Simulation summary

Nb8Sn (I4/mmm) | PET-OMat-S (machine-learned potential) | C44: 33.40 GPa | Poisson's ratio (Voigt–Reuss–Hill average): 0.409 | speed of sound (longitudinal, polycrystalline): 4.808 km s⁻¹ | transverse sound velocity vt of the polycrystalline aggregate: 1.887 km s⁻¹ | Debye temperature (elastic): 239.8 K
WNi3 (P63/mmc) | MACE-MPA-0 (machine-learned potential) | lowest optical phonon frequency at Γ (imaginary shown as negative): 79.79 cm-1
Sc5O2 (C2/c), point defect C_O, with 25% carbon | MS0 | DOS within ~0.4 eV of EF: 0.973 states/eV per atom
NP-SnPdLa | SOGGA | DOS within ~0.4 eV of EF: 0.711 states/eV per atom
Mo2S3Se (R3m), point defect V_Se× (site 1 of 2), 36-site supercell, all Δμ = 0 relative to the elemental phases | DFT (LDA) (remark: doubtful: it includes the strain energy of another functional's geometry) | defect formation enthalpy ΔHf: 2.85 eV
Mo2WO8 (P-3m1), 2D slab, 1 monolayer | DFT (LDA) | formation energy per atom: -2.14 eV atom⁻¹
AlZr3C2 MAX phase (P63/mmc), point defect Sn_Al, 1 out of 6 | DFT-PBEsol | DOS within ~0.4 eV of EF: 0.291 states/eV per atom
(001) lanthanum tantalate surface (I41/a), d_slab = 11.5 Å | N12-SX | electron affinity (EA): 1.82 eV
LaY4Ag (P4/mmm) | rev-vdW-DF2 (remark: doubtful: it includes the strain energy of another functional's geometry) | formation energy per atom: -0.07 eV atom⁻¹
Na2PbI4 (Cmmm), Sr substituting for Pb, 1 in 4 | DFT-HSE06 | calculated largest eigenvalue gap in the neighborhood of the Fermi level: 3.687 eV | calculated E_LUMO − E_HOMO: 3.687 eV
Ni2W (P6/mmm), point defect C_i×, supercell of 36 atoms | DFT-HSE06 (remark: doubtful) | DOS within ~0.4 eV of EF: 0.436 states/eV per atom
Ag4Cu2AsPSe8 (C2) | DFT (LDA) (remark: doubtful: it includes the strain energy of another functional's geometry) | formation energy per atom: -0.03 eV atom⁻¹
KZn4P3 (R-3m), Cu substituting for Zn (4-fold site), 1 in 16 | DFT-r2SCAN | lattice parameter along the a axis: 4.004 angstrom | c lattice constant: 33.99 angstrom | average of the 4 shortest interatomic distances from the doping site: 2.473 angstrom | atomic volume change ΔΩ/Ω0: -1.255 %
AlZn2Rh3 (Cmmm) | DFT-PBEsol | bulk modulus: 206 GPa
ScSbSe2Te, point defect As_Te (next to 3 Sb) in a sheet, 1 out of 6 | AM05 (remark: doubtful: it includes the strain energy of another functional's geometry) | substitution energy: 0.55 eV
TiHf3Se6Te2 (P2/m), point defect Sb_Se (next to 3 Hf), 1 out of 24 | r2SCAN+D3(BJ) | lattice parameter along the a axis: 6.472 angstrom | cell length b: 3.753 angstrom | c lattice constant: 12.74 angstrom | average of the 3 shortest interatomic distances from the doping site: 2.882 angstrom | atomic volume change ΔΩ/Ω0: 0.001 %